Relaxed structures from a DFT study of CHNH adsorbed on Al/Cu-terminated θ-CuAl2(101)

They can include metastable forms and reference structures, such as a clean host or a free molecule. Learned potentials proposed many of the starting structures, and made any amorphous part.

A slab (Al48CCu24H2N), relaxed in rev-vdW-DF2 with the first 30 atoms held:
76
Lattice="12.0884 0 0 -3.0221 11.6434 0 0 0 22.5" pbc="T T F"
Al 3.979 2.763 6
Al 10.023 2.763 6
Al 0.957 6.644 6
Al 7.001 6.644 6
Al -2.065 10.525 6
Al 3.979 10.525 6
Cu 0 1.254 6.348
Cu 6.044 1.254 6.348
Cu 3.022 5.135 6.348
Cu 9.066 5.135 6.348
Cu 0 9.016 6.348
Cu 6.044 9.016 6.348
Al 0.957 3.626 6.696
Al 7.001 3.626 6.696
Al 3.979 7.507 6.696
Al 10.023 7.507 6.696
Al 0.957 11.388 6.696
Al 7.001 11.388 6.696
Al 2.065 1.235 7.896
Al 8.11 1.235 7.896
Al -0.957 5.116 7.896
Al 5.088 5.116 7.896
Al 2.065 8.997 7.896
Al 8.11 8.997 7.896
Cu 3.022 3.607 8.244
Cu 9.066 3.607 8.244
Cu 0 7.488 8.244
Cu 6.044 7.488 8.244
Cu 3.022 11.369 8.244
Cu 9.066 11.369 8.244
Al 5.056 2.08 8.589
Al 11.129 2.091 8.592
Al 8.08 5.945 8.607
Al 2.033 5.957 8.6
Al 5.063 9.839 8.583
Al -0.966 9.854 8.583
Al 3.99 7.451 9.738
Al 10.01 7.478 9.685
Al 0.969 11.328 9.75
Al 7.002 11.328 9.74
Al 0.987 3.578 9.783
Al 7 3.551 9.755
Cu 9.042 2.035 10.13
Cu 6.011 5.913 10.148
Cu 2.995 9.794 10.134
Cu 9.043 9.805 10.132
Cu 3 2.041 10.156
Cu -0.015 5.913 10.19
Al 0.992 0.452 10.466
Al 6.987 0.494 10.5
Al 10.037 4.371 10.524
Al 0.966 8.194 10.543
Al 6.996 8.266 10.492
Al 3.888 4.407 10.577
Al 11.061 1.887 11.62
Al 5.033 2.004 11.636
Al 5.04 9.76 11.643
Al 8.088 5.909 11.664
Al -1.027 9.717 11.676
Al 1.998 5.916 11.84
Cu 3.059 0.369 12.024
Cu 9.046 0.417 12.023
Cu 6.067 4.311 12.022
Cu 3.076 8.208 12.027
Cu 9.022 8.228 12.022
Cu -0.01 4.133 12.069
Al -1.26 6.688 12.224
Al 7.694 2.512 12.333
Al 4.728 6.439 12.329
Al 1.664 10.244 12.331
Al 7.695 10.313 12.336
Al 1.617 2.339 12.358
C 0.968 5.407 13.491
N -0.326 5.815 13.649
H 1.417 4.938 14.38
H -0.757 5.618 14.56

A slab (Al48CCu24H2N), relaxed in rev-vdW-DF2 with the first 30 atoms held:
76
Lattice="12.0884 0 0 -3.0221 11.6434 0 0 0 22.5" pbc="T T F"
Al 3.979 2.763 6
Al 10.023 2.763 6
Al 0.957 6.644 6
Al 7.001 6.644 6
Al -2.065 10.525 6
Al 3.979 10.525 6
Cu 0 1.254 6.348
Cu 6.044 1.254 6.348
Cu 3.022 5.135 6.348
Cu 9.066 5.135 6.348
Cu 0 9.016 6.348
Cu 6.044 9.016 6.348
Al 0.957 3.626 6.696
Al 7.001 3.626 6.696
Al 3.979 7.507 6.696
Al 10.023 7.507 6.696
Al 0.957 11.388 6.696
Al 7.001 11.388 6.696
Al 2.065 1.235 7.896
Al 8.11 1.235 7.896
Al -0.957 5.116 7.896
Al 5.088 5.116 7.896
Al 2.065 8.997 7.896
Al 8.11 8.997 7.896
Cu 3.022 3.607 8.244
Cu 9.066 3.607 8.244
Cu 0 7.488 8.244
Cu 6.044 7.488 8.244
Cu 3.022 11.369 8.244
Cu 9.066 11.369 8.244
Al 5.061 2.079 8.586
Al 11.142 2.094 8.604
Al 2.036 5.956 8.592
Al 8.088 5.957 8.616
Al 5.064 9.836 8.581
Al -0.971 9.853 8.579
Al 3.988 7.448 9.739
Al 10.034 7.476 9.711
Al 0.974 11.322 9.744
Al 6.996 11.328 9.732
Al 0.997 3.577 9.824
Al 6.999 3.554 9.754
Cu 3.009 2.029 10.143
Cu 9.054 2.043 10.138
Cu 6.002 5.911 10.149
Cu 2.997 9.795 10.133
Cu 9.038 9.806 10.126
Cu -0.009 5.906 10.181
Al 0.987 0.452 10.458
Al 6.995 0.495 10.495
Al 10.035 4.365 10.526
Al 0.961 8.198 10.538
Al 6.983 8.271 10.484
Al 3.88 4.4 10.58
Al 11.071 1.879 11.644
Al 5.031 2.001 11.625
Al 5.041 9.769 11.639
Al 8.047 5.898 11.66
Al -1.027 9.716 11.659
Al 1.985 5.949 11.808
Cu 3.069 0.355 12.01
Cu 9.046 0.422 12.023
Cu 6.049 4.303 12.023
Cu 3.081 8.211 12.023
Cu 9.009 8.228 12.006
Cu -0.043 4.124 12.103
Al -1.373 6.561 12.232
Al 7.685 2.51 12.336
Al 4.695 6.415 12.335
Al 1.662 10.23 12.335
Al 7.699 10.323 12.323
Al 1.616 2.298 12.363
N 1.018 5.467 13.446
C -0.317 5.643 13.635
H 1.517 5.003 14.219
H -0.706 5.303 14.606

A slab (Al48CCu24H2N), relaxed in rev-vdW-DF2 with the first 30 atoms held:
76
Lattice="12.0884 0 0 -3.0221 11.6434 0 0 0 22.5" pbc="T T F"
Al 3.979 2.763 6
Al 10.023 2.763 6
Al 0.957 6.644 6
Al 7.001 6.644 6
Al -2.065 10.525 6
Al 3.979 10.525 6
Cu 0 1.254 6.348
Cu 6.044 1.254 6.348
Cu 3.022 5.135 6.348
Cu 9.066 5.135 6.348
Cu 0 9.016 6.348
Cu 6.044 9.016 6.348
Al 0.957 3.626 6.696
Al 7.001 3.626 6.696
Al 3.979 7.507 6.696
Al 10.023 7.507 6.696
Al 0.957 11.388 6.696
Al 7.001 11.388 6.696
Al 2.065 1.235 7.896
Al 8.11 1.235 7.896
Al -0.957 5.116 7.896
Al 5.088 5.116 7.896
Al 2.065 8.997 7.896
Al 8.11 8.997 7.896
Cu 3.022 3.607 8.244
Cu 9.066 3.607 8.244
Cu 0 7.488 8.244
Cu 6.044 7.488 8.244
Cu 3.022 11.369 8.244
Cu 9.066 11.369 8.244
Al 5.07 2.079 8.591
Al 11.123 2.093 8.593
Al 2.068 5.963 8.587
Al 8.119 5.982 8.594
Al -0.995 9.839 8.591
Al 5.07 9.829 8.602
Al 7.006 3.582 9.744
Al 0.966 11.321 9.749
Al 6.963 11.358 9.686
Al 0.988 3.549 9.756
Al 4 7.442 9.767
Al 10.041 7.452 9.827
Cu 3.015 2.032 10.143
Cu 9.043 2.062 10.115
Cu 0.016 5.895 10.123
Cu 6.047 5.936 10.143
Cu 3.024 9.809 10.149
Cu 9.031 9.822 10.204
Al 0.964 0.497 10.506
Al 6.979 0.528 10.491
Al 10.066 4.349 10.471
Al 3.989 4.38 10.507
Al 1.01 8.227 10.493
Al 7.058 8.272 10.573
Al 8.109 5.844 11.603
Al -0.94 9.754 11.573
Al 5.114 9.812 11.647
Al 5.034 2.012 11.672
Al 11.034 2.01 11.711
Al 2.032 5.877 11.655
Cu 3.058 0.415 12.033
Cu 8.995 0.498 11.995
Cu 0.063 4.252 12.024
Cu 6.063 4.328 12.028
Cu 3.075 8.203 12.036
Cu 9.204 8.126 12.131
Al 7.984 10.875 12.228
Al 7.704 2.571 12.335
Al -1.295 6.279 12.338
Al 4.7 6.407 12.346
Al 1.701 10.296 12.34
Al 1.699 2.493 12.361
C 8.877 8.937 13.853
N 8.449 10.176 13.935
H 9.025 8.419 14.818
H 8.264 10.587 14.858

A slab (Al48CCu24H2N), relaxed in rev-vdW-DF2 with the first 30 atoms held:
76
Lattice="12.0884 0 0 -3.0221 11.6434 0 0 0 22.5" pbc="T T F"
Al 3.979 2.763 6
Al 10.023 2.763 6
Al 0.957 6.644 6
Al 7.001 6.644 6
Al -2.065 10.525 6
Al 3.979 10.525 6
Cu 0 1.254 6.348
Cu 6.044 1.254 6.348
Cu 3.022 5.135 6.348
Cu 9.066 5.135 6.348
Cu 0 9.016 6.348
Cu 6.044 9.016 6.348
Al 0.957 3.626 6.696
Al 7.001 3.626 6.696
Al 3.979 7.507 6.696
Al 10.023 7.507 6.696
Al 0.957 11.388 6.696
Al 7.001 11.388 6.696
Al 2.065 1.235 7.896
Al 8.11 1.235 7.896
Al -0.957 5.116 7.896
Al 5.088 5.116 7.896
Al 2.065 8.997 7.896
Al 8.11 8.997 7.896
Cu 3.022 3.607 8.244
Cu 9.066 3.607 8.244
Cu 0 7.488 8.244
Cu 6.044 7.488 8.244
Cu 3.022 11.369 8.244
Cu 9.066 11.369 8.244
Al 5.07 2.077 8.583
Al 11.107 2.082 8.582
Al 2.033 5.954 8.569
Al 8.091 5.966 8.587
Al 5.049 9.835 8.59
Al -0.93 9.865 8.633
Al 0.961 3.57 9.75
Al 7.014 3.564 9.736
Al 3.991 7.416 9.724
Al 7.006 11.318 9.748
Al 10.031 7.453 9.757
Al 1.003 11.37 9.838
Cu 3.002 2.049 10.147
Cu 9.047 2.029 10.132
Cu -0.033 5.91 10.144
Cu 6.029 5.906 10.139
Cu 9.056 9.81 10.149
Cu 3.009 9.796 10.163
Al 0.929 0.518 10.494
Al 6.972 0.51 10.498
Al 4.003 4.322 10.525
Al 9.999 4.383 10.495
Al 0.969 8.191 10.492
Al 7.007 8.245 10.497
Al 2.019 5.812 11.626
Al -1.001 9.76 11.646
Al 5.02 1.977 11.714
Al 11.039 2.004 11.657
Al 8.051 5.884 11.659
Al 5.028 9.721 11.653
Cu 9.058 0.401 12.018
Cu -0.035 4.316 12.031
Cu 6.078 4.287 12.024
Cu 3.053 8.095 11.972
Cu 9.077 8.19 12.028
Cu 2.918 0.483 12.086
Al 1.579 2.544 12.333
Al 7.737 2.523 12.321
Al -1.382 6.402 12.344
Al 4.693 6.358 12.327
Al 1.679 10.143 12.267
Al 7.68 10.258 12.338
C 4.53 0.952 13.454
N 1.931 11.34 13.721
H 4.397 1.601 14.338
H 2.118 11.104 14.702

A slab (Al48CCu24H2N), relaxed in rev-vdW-DF2 with the first 30 atoms held:
76
Lattice="12.0884 0 0 -3.0221 11.6434 0 0 0 22.5" pbc="T T F"
Al 3.979 2.763 6
Al 10.023 2.763 6
Al 0.957 6.644 6
Al 7.001 6.644 6
Al -2.065 10.525 6
Al 3.979 10.525 6
Cu 0 1.254 6.348
Cu 6.044 1.254 6.348
Cu 3.022 5.135 6.348
Cu 9.066 5.135 6.348
Cu 0 9.016 6.348
Cu 6.044 9.016 6.348
Al 0.957 3.626 6.696
Al 7.001 3.626 6.696
Al 3.979 7.507 6.696
Al 10.023 7.507 6.696
Al 0.957 11.388 6.696
Al 7.001 11.388 6.696
Al 2.065 1.235 7.896
Al 8.11 1.235 7.896
Al -0.957 5.116 7.896
Al 5.088 5.116 7.896
Al 2.065 8.997 7.896
Al 8.11 8.997 7.896
Cu 3.022 3.607 8.244
Cu 9.066 3.607 8.244
Cu 0 7.488 8.244
Cu 6.044 7.488 8.244
Cu 3.022 11.369 8.244
Cu 9.066 11.369 8.244
Al 5.077 2.087 8.595
Al 11.085 2.081 8.594
Al 2.038 5.957 8.574
Al 8.087 5.97 8.577
Al -0.984 9.841 8.575
Al 5.05 9.836 8.59
Al 0.96 3.569 9.744
Al 3.992 7.45 9.719
Al 0.934 11.322 9.722
Al 7.008 11.318 9.748
Al 6.984 3.58 9.759
Al 10.034 7.454 9.768
Cu 3.032 2.048 10.139
Cu 6.039 5.932 10.147
Cu 8.963 2.009 10.162
Cu -0.018 5.924 10.155
Cu 2.978 9.805 10.164
Cu 9.042 9.802 10.153
Al 10.05 4.413 10.43
Al 3.989 4.453 10.434
Al 0.996 8.194 10.443
Al 0.989 0.482 10.529
Al 7.015 8.262 10.481
Al 6.929 0.457 10.663
Al 11.099 2.036 11.633
Al 5.051 9.712 11.621
Al 2.017 5.823 11.668
Al 8.063 5.918 11.662
Al -1.078 9.741 11.694
Cu 9.171 0.427 12.011
Al 4.714 2.334 12.001
Cu 0 4.325 12.041
Cu 3.06 8.111 11.987
Cu 9.078 8.162 12.038
Cu 3.021 0.447 12.059
Cu 6.097 4.353 12.064
N 5.968 0.907 12.347
Al 1.676 2.592 12.331
Al 8.318 3.196 12.312
Al 1.523 10.01 12.313
Al -1.34 6.412 12.384
Al 4.705 6.383 12.36
Al 7.69 10.22 12.368
C 4.845 0.205 13.003
H 6.706 1.151 13.026
H 4.853 0.362 14.09
